Calculated properties

hexagonal GaN (layered, basal planes fixed flat) with 6.25% Mg cation-site occupancy and a compensating N-site vacancy fraction of 2.08%, stress-free, one quasi-random Ga45Mg3N47 cell / PBEsol (remark: not checked against measurements) / energy relative to the wurtzite phase: 400.8 meV per formula unit
diamond-cubic Ge (space group Fd-3m), S–O complex (S_Ge–O_i), at the measured lattice, charge 0 / r2SCAN (remark: such values missed their lab check; one k-point can split like atoms by about 0.3 eV) / initial-state Ge 2p binding-energy shift from the perfect crystal (one atom 4.5 Å from the defect's centre): -0.22 eV / initial-state Ge 2p binding-energy shift from the perfect crystal (one atom 4.7 Å from the defect's centre): -0.29 eV / initial-state Ge 2p binding-energy shift from the perfect crystal (one atom 4.8 Å from the defect's centre): 0.07 eV
solid Sn(C5H10NO2)4 (C5H10NO2 has SMILES CCN(CC)C(=O)[O-]), molecular crystal, space group C2/c, 2 formula units per primitive cell / PBE0-D4//rev-vdW-DF2 (remark: the same calculation in rev-vdW-DF2 missed its lab check on differences between like compounds) / static sublimation energy (no vibrations): 180.6 kJ/mol / sublimation enthalpy at 298 K (estimated as the static energy minus 2RT): 175.7 kJ/mol / D4 dispersion part of the static sublimation energy: 183.3 kJ/mol
gaseous TiI2 / PBE0-D3(BJ) / Ti-I distance (centre to ligand): 2.597 Å / intrinsic atomic orbital charge on the central Ti: 0.94 e / Bader charge on the central Ti: 1.29 e
Ge-Si bond oxidation in an aqueous medium with H2O2 as the oxidizing agent (SiGe represented by a Ge(SiH3)(OH)2-SiH3 cluster), no further explicit waters, etchant at 1 mol/L, one-step oxidation / ωB97M-V/SMD//B3LYP-D4 (remark: this method missed its lab check) / electronic energy of the reactant complex relative to the separated reactants: -29.7 kJ/mol / electronic energy of the product complex relative to the separated reactants: -491.3 kJ/mol
a-Ga-Zn-O (cation ratio Ga:Zn = 1:5), O atom (bonded to 4 Zn; 3.13 Å from the defect) at an O vacancy (charge 0; the missing O was bonded to 4 Zn; nearest metals Zn at 1.6 Å, Zn at 1.7 Å, Zn at 1.7 Å, Zn at 1.9 Å and Zn at 3.7 Å) / LAK on r2SCAN geometries (remark: such values missed their lab check; a learned potential made the glass; the sign means little, as η is near 1) / quadrupole coupling C_Q of ¹⁷O: -1.90 MHz
amorphous In-Zn oxide (In:Zn = 1:5), O atom (bonded to 5 Zn at 1.98 to 2.38 Å), defect-free, quenched sample 1 / LAK on r2SCAN geometries (remark: such values missed their lab check; a learned potential made the glass) / quadrupole coupling C_Q of ¹⁷O: -1.96 MHz
H at an interstitial site near the interface between (0001)-oriented 4H-SiC and its Al2O3 overlayer, 4.8 Å into the 4H-SiC from interface 2, the C face, (000-1), of 4H-SiC against Al2O3, bonded to 1 C + 1 Si at charge +1, bonded to 3 Si at charge -1, Fermi level at the VBM of 4H-SiC, against H2 molecules / HISS (remark: one site in one model; not checked against measurements) / formation energy (charge +1): 0.34 eV / formation energy (charge 0): 3.11 eV / formation energy (charge -1): 4.59 eV
elementary step Al(C2H5)3* + Ti(CH3)Cl3* → Al(C2H5)3Cl* + Ti(CH3)Cl2* on the Al-terminated (110) surface of γ-TiAl / RPBE//rev-vdW-DF2 (remark: the saddle is only one stage's, and another may be higher; DFT didn't follow the whole path) / activation barrier from the separately adsorbed reactants: 0.45 eV
amorphous In-Ga-Zn oxide (In:Ga:Zn = 2:1:3), O atom (bonded to 1 In, 1 Ga and 1 Zn; 3.60 Å from the defect) at an O vacancy (charge +2; the missing O was bonded to 2 In, 1 Ga and 1 Zn; nearest metals In at 2.4 Å, In at 2.5 Å, Zn at 2.6 Å, Ga at 2.8 Å and Zn at 2.9 Å) / r2SCAN (remark: such values missed their lab check; a learned potential made the glass) / quadrupole coupling C_Q of ¹⁷O: 4.29 MHz / field-gradient asymmetry η: 0.85
a-In-Ga-O (cation ratio In:Ga = 2:1), O atom (bonded to 3 Ga; 3.21 Å from the defect) at interstitial H (charge -1; as a hydroxyl; nearest metals Ga at 2.4 Å, In at 2.6 Å, In at 2.6 Å, Ga at 2.8 Å and In at 2.9 Å) / r2SCAN (remark: not checked against measurements; a learned potential made the glass; metals trap two of the electrons, and in HSE06 such forms are almost never as stable as charge +1; without the cell's charged background, about 0.2 eV higher per unit of positive charge; with the core hole its sign may differ) / initial-state O 1s binding-energy shift (relative to its element's mean in the defect-free film): 0.62 eV / initial-state O 1s binding-energy shift (relative to the same atom without the defect): -0.04 eV
otherwise clean GaAs(001)-β2(2×4), reaction C2H5* → H* + C2H4(g) (β-hydride elimination; the group's β H atom goes to a surface As atom that is bonded to its site) at a threefold atom at the trench's edge and the dimer atom that it bears (Ga-C2H5 and bare As), 2.55 nm² cell / rev-vdW-DF2//r2SCAN+rVV10 (remark: not checked against measurements) / activation barrier: 1.52 eV / reverse barrier (from the adsorbed products): 0.36 eV / overall barrier (largest rise from any state to a later one, desorption included): 1.52 eV
La3Cu4P4O2 (space group I4/mmm), r2SCAN structure / LAK + Boltzmann transport with a constant relaxation time (remark: the same calculation in r2SCAN missed its lab check on Hall coefficients for a constant mean free path; a component's sign depends on the scattering that is assumed; may not be converged; so anisotropic that a polycrystal's value can lie far from the mean) / ordinary weak-field Hall coefficient at 295 K (negative if electron-like) (field along a): 6.01 ×10⁻¹⁰ m³/C / ordinary weak-field Hall coefficient at 295 K (negative if electron-like) (field along c): -1.21 ×10⁻¹⁰ m³/C / ordinary weak-field Hall coefficient at 295 K (negative if electron-like) (averaged over directions): 3.61 ×10⁻¹⁰ m³/C
clean W(110) surface, HfI4 adsorbed on a full inhibitor layer of (dimethylamino)trimethylsilane (bound by SiMe3(NMe2) → SiC5H14N* + ½ H2; 2.0 per nm²), less one molecule per cell,, 1.48 nm² cell / transition-state theory on r2SCAN+rVV10 (remark: not checked against measurements; with estimated vibrations) / Arrhenius activation energy of molecular desorption (250 °C): 4.79 eV / log10 of the prefactor of molecular desorption in s⁻¹ (250 °C): 18.8 / log10 of the rate constant of molecular desorption in s⁻¹ (150 °C): -38.2 / log10 of the rate constant of molecular desorption in s⁻¹ (250 °C): -27.3 / log10 of the rate constant of molecular desorption in s⁻¹ (350 °C): -19.9
amorphous SiO2 with 4.1 OH per nm², MoF6 adsorbed on a full inhibitor layer of ethanol (bound by EtOH + OH* → C2H5O* + H2O; 3.4 per nm²), less one molecule per cell,, 1.45 nm² cell / transition-state theory on optB88-vdW//r2SCAN+rVV10 (remark: not checked against measurements; one patch of a glass that a learned potential made; the slab has a lower form; with estimated vibrations) / log10 of the rate constant of molecular desorption in s⁻¹ (250 °C): 12.5
KCu2Se2 (space group I4/mmm), r2SCAN structure / r2SCAN + Boltzmann transport with a constant mean free path (remark: this method missed its lab check; so anisotropic that a polycrystal's value can lie far from the mean) / apparent carrier density from the size of the mean Hall coefficient at 295 K: 1.29 ×10²² cm⁻³ / Hall mobility at 295 K per nm of mean free path: 2.00 cm²/(V s)